We ran r2SCAN+rVV10 with dielectric-dependent hybrid r2SCAN band edges on tetragonal CuInS2(110)/cubic GaP(110) (remark: this method missed its lab check) and found that its CBM of the film relative to the substrate is -1.06 eV.
We ran r2SCAN+rVV10 with HSE06 band edges on cubic CdSe(100)/cubic CdS(100), fit 2 (remark: this method missed its lab check) and found that its CBM of the film relative to the substrate is -0.15 eV.